Simulation summary

With rSCAN, we obtain for an isolated sheet of Ge2BiSb3Te8 (space group Pm) (2 layers) (remark: doubtful) a conduction band minimum below the vacuum level of 5.2 eV.
With PBE0, we obtain for titanium dioxide-II(100) (space group Pbcn) (4.5 Å film) a conduction band minimum below the vacuum level of 3.9 eV. Experimentally, TiO2 (rutile, P42/mnm) has an electron affinity of 3.9 eV (approximate).
With HSE06@PBE, we obtain for the (0001) surface of ilmenite-type MgSnO3 (space group R-3) (4.7 Å film) a conduction band minimum below the vacuum level of 2.2 eV.
With PBEsol, we obtain for KLaTi2O6(100) (space group I-42m) (8.2 Å film) a conduction band minimum below the vacuum level of 3.8 eV.
With PBE+D3(BJ), we obtain for a sheet of β-GaS (space group P63/mmc) (2 layers) a conduction band minimum below the vacuum level of 3.9 eV.
Calculations on a sheet of W2Se3S (space group Cm) (2 layers) with LDA (remark: doubtful) yield a conduction band minimum below the vacuum level of 3.8 eV.
With PBE+D3(BJ), we obtain for rutile tin dioxide(100) (4.8 Å film) a conduction band minimum below the vacuum level of 6.0 eV. As measured, SnO2 (P42/mnm) has an electron affinity of 4.8 eV.
Calculations on InGaPAs(100) (space group Pmn21) (6.2 Å film) with PBE yield a conduction band minimum below the vacuum level of 4.5 eV.
Calculations on the (11-20) surface of GdInN2 (space group R-3m) (3.5 Å film) with r2SCAN yield a conduction band minimum below the vacuum level of 3.2 eV.
With PBE, we obtain for a (11-20) film of CdS (about 8 Å thick) a conduction band minimum below the vacuum level of 4.3 eV.
With PW91, we obtain for K4ZnPAs(11-20) (space group R3m) (11.3 Å film) a conduction band minimum below the vacuum level of 1.6 eV.
With PBE, we obtain for Al3P2As(11-20) (space group P3m1) (7.8 Å film) a conduction band minimum below the vacuum level of 4.3 eV.
With PBEsol, we obtain for HgMg2SeTe2(100) (space group Imm2) (4.5 Å film) a conduction band minimum below the vacuum level of 3.7 eV.
With HSEsol, we obtain for rock-salt lead selenide(110) (space group Fm-3m) (4.3 Å film) a conduction band minimum below the vacuum level of 3.1 eV. Measurements on PbSe (Fm-3m) find an electron affinity of 4.2 eV.
Calculations on a sheet of SnPtS4 (space group C2/m) (3 layers) with HSE06 yield a conduction band minimum below the vacuum level of 4.9 eV.
With PBE, we obtain for GaAlN2(010) (space group Pmc21) (16.3 Å film) a conduction band minimum below the vacuum level of 3.5 eV.